Task: estimate the AM05 result for Zn₂PbO₃ (Immm, orthorhombic).
Answer: computed smallest direct gap 1.876 eV

Q: What does r2SCAN give for AlBN₂ (P3m1, trigonal)?
A: The computed smallest direct gap is 5.642 eV.